DFT results

According to a hydrogen-like model (on r²SCAN+rVV10's band mass), the nitrogen vacancy in In<sub>4</sub>Al<sub>3</sub>N<sub>7</sub> [P3, No. 143] (remark: a hydrogen-like estimate) has an E<sub>C</sub> − E<sub>D</sub> (DD-RSH-CAM) of 0.03 eV. According to r2SCAN, Ga<sub>4</sub>Hf<sub>3</sub>O<sub>12</sub> [C2/m, No. 12] has a net spin moment of 0.00 μ_B/atom. At the r²SCAN+rVV10 level, zinc orthotitanate [I-42d, No. 122] shows a net spin moment of 0.00 μ_B/atom. At the r2SCAN level, the LiHf<sub>2</sub>N<sub>3</sub> (130) surface [Immm, No. 71] shows a specific surface energy of 1.39 J m⁻². At the HSE06 level, mu-yttrium borate [C2/c, No. 15] shows a calculated smallest direct band-gap energy E<sub>g</sub>,dir of 6.95 eV. At the PBEsol level, HfCd [Cmcm, No. 63] shows an elastic shear modulus of 30 GPa and a modulus of elasticity in tension of 83 GPa. At the r²SCAN+rVV10, against HSE06's band edges level, interstitial hydrogen in K<sub>3</sub>Na<sub>2</sub>In<sub>4</sub>I<sub>9</sub> [Immm, No. 71] shows a deepest defect transition level, from the nearer of the VBM and CBM of 0.87 eV, a donor energy level below the bottom of the conduction band of 0.87 eV and a formation energy of H_i⁺ at the VBM of 0.86 eV. According to the study of adsorption in HSE06 (starting from r²SCAN's structures), the HfTiF<sub>6</sub> (100) surface [Fm-3m, No. 225] (slab: large) has a hydrogen adsorption energy calculated with the HSE06 hybrid functional of 0.18 eV. According to r2SCAN, Mg2InN [P63/mmc] has a formation energy per atom of -0.51 eV atom⁻¹. At the HSE06 level, Li9Mg6AlO12 [P2/m] shows a calculated VBM–CBM gap of 6.56 eV. At the HSE06 level, lithium gallium oxide [I4<sub>1</sub>/amd, No. 141] shows a calculated smallest direct band-gap energy E<sub>g</sub>,dir of 5.65 eV, a volumetric mass density of 5.22 g/cm^3 and an energy relative to competing phases of 83 meV atom⁻¹. When LiGaO2 (orthorhombic, Pna21) is measured, the band gap is 5.6 eV. When LiGaO2 (phase not stated) is measured, the density is 4187 kg/m³ (single crystal, orthorhombic 2mm). At the r²SCAN+rVV10 level, the LiAl<sub>5</sub>Te<sub>8</sub> (100) surface [C2, No. 5] shows a specific surface energy of 0.45 J m⁻². At the r2SCAN level, Li4Mg2SiSe2 [P-3m1] shows an incompressibility of 42 GPa. At the r²SCAN+rVV10, averaged at 300 K level, GaAlO<sub>3</sub> [Pna2<sub>1</sub>, No. 33] shows a direction-averaged hole mass of 12.03 m_e. According to HSE06, CaTa2O6 [Pnma] has a calculated smallest direct band-gap energy E<sub>g</sub>,dir of 5.15 eV. At the r2SCAN level, NaMnAlO4 [Pmmn] shows a volumetric mass density of 3.64 g/cm^3, an energy relative to competing phases of -16 meV atom⁻¹ and a cohesive energy of 5.27 eV atom⁻¹.